Calculated properties

CaGe [Cmcm] | PBEsol+D3 | volume: 24 Å³ per atom
VZn [P2₁/m] | PET-MAD-S 1.6 (machine-learned potential) | bulk modulus: 150 GPa
SnTi₂V [Ama2] | DFT (PBEsol) | density of states within about 0.2 eV of the Fermi level: 1.698 states/eV per atom
BiHf₄Ir₄Sb₃ [P4̄3m] | r2SCAN meta-GGA | mean electron effective mass: 0.14 electron masses
Si₂WZr [P2₁/m] | DFT (PBEsol) | density of states within about 0.2 eV of the Fermi level: 0.414 states/eV per atom | shear modulus (Hill average): 102.0 GPa | Young's modulus (Hill average): 258.9 GPa | Poisson's ratio (Hill average): 0.270 | longitudinal speed of sound in a polycrystal: 6.053 km/s | transverse speed of sound in a polycrystal: 3.399 km/s
CuNbTi₂ [Fm3̄m] | DFT (PBEsol) | resistivity at 300 K: 38 μΩ cm
Ga₅InSe₆ [Cm] | rVV10 | formation energy: -0.5 eV per atom
C15 Co₂Zr [Fd3̄m], +1.6% uniaxial strain along [001], other dimensions held | r2SCAN meta-GGA | resistivity times mean free path, ρλ (along c): 8.230 10⁻¹⁶ Ω m² | energy relative to the unstrained cell: 3.291 meV/atom | uniaxial stress, positive in tension: 4.723 GPa
Bi₄La₃Y [Cmmm], +2.25% shear strain between [100] and [001] | DFT (PBEsol) | density of states within about 0.2 eV of the Fermi level: 0.150 states/eV per atom | energy relative to the unstrained cell: 3.254 meV/atom | shear stress: 1.361 GPa
Au₅Cu [P6̄2m] | HSE06 hybrid DFT (remark: doubtful: it includes the strain energy of another functional's geometry) | formation energy: 0.0 eV per atom
ordered LaSe₀.₇₅S₀.₂₅At [Cm] | r2SCAN+D3(BJ) | lattice constant a: 22.75 Å | lattice constant b: 4.847 Å | lattice constant c: 8.409 Å | density: 6.008 g/cm³ | mean distance to the nearest neighbour: 3.089 Å | β of the conventional cell: 97.06 °
Ga₅HfIr [P4/mmm] | HSE06 hybrid DFT | volume: 17 Å³ per atom
Li3Cl2At [Imm2] | rev-vdW-DF2 (remark: doubtful) | hole mass (harmonic mean over directions): 0.888 m_e
IrLa [Cmcm] | vdW-DF-cx | volume: 23 Å³ per atom
ordered Zr₀.₂₅Ti₀.₇₅Te₂ [R3̄m], -1.5% uniaxial strain along [1-100] | HSE06+D3(BJ) | calculated band gap: 0.0 eV
AsLaPd [F4̄3m] | SCAN+rVV10 | volume: 24 Å³ per atom